Simulation summary

rVV10 run on UPt3 (space group P63/mmc), (0001) surface, 5.0 Å film finished: work function = 4.75 eV
DFT-PBEsol run on Nb6Mo5Ru (0 0 1) surface (space group Immm), film thickness 13.5 Å finished: work function = 4.56 eV
DFT (r2SCAN) run on Y5PdTe4, thin (110)-oriented layer, around 13 Å in thickness, indices relative to the ordered structure's axes, outermost Te exchanged for Se finished: work function = 3.05 eV
HSE12 run on TiCo6Al5 (0 1 0) surface (space group Cmmm), film thickness 6.0 Å finished: work function = 4.62 eV
DFT (r2SCAN) run on Mg3Y3PtPd2 (10-10) surface (space group P-62m), film thickness 6.3 Å finished: work function = 3.14 eV
hybrid DFT (HSE06) run on ZrAg4, (001) film, about 14 Å thick ({110} on the underlying cubic axes), with Au for the outermost Ag finished: work function = 3.90 eV
hybrid DFT (HSE06) run on MgVN2 (11-20) surface (space group R-3m), film thickness 7.2 Å finished: work function = 3.60 eV
DFT (r2SCAN) run on PdAg3 (space group P63/mmc), (10-10) surface, 9.8 Å film finished: work function = 4.49 eV